Computed values

When orthorhombic CsSrMnCrN4 (Pbcm, #57) is calculated with r2SCAN meta-GGA, the crystal density is 4.75 g/cc, the energy above the convex hull of competing phases is 44 meV/atom, the atomisation energy per atom is 4.23 eV/atom and the electronic density of states at the Fermi level N(EF) is 0.15 per eV per atom.